We ran HISS on O-deficient site (V_O) with added H close to the a-ZrO<sub>2</sub>/a-SiO<sub>2</sub> interface (distance from interface 1 into the amorphous ZrO<sub>2</sub>: 0.3 Å) (remark: one site in one model; includes a wider rearrangement of the stack; its depth differs with its charge; the same calculation in HSE06 missed its lab check) and found that its E<sub>t</sub> − E<sub>v</sub> (+1/-1), a-ZrO<sub>2</sub> is 4.63 eV.

We ran TASK on V_O defect in the interface region of a-ZrO<sub>2</sub> on a-Al<sub>2</sub>O<sub>3</sub> (distance from interface 1 into the amorphous Al<sub>2</sub>O<sub>3</sub>: 0.9 Å) (remark: one site in one model; includes a wider rearrangement of the stack; a lower structure may be missing; the same calculation in HSE06 missed its lab check) and found that its E<sub>t</sub> − E<sub>v</sub> (+2/0), a-ZrO<sub>2</sub> is 3.56 eV.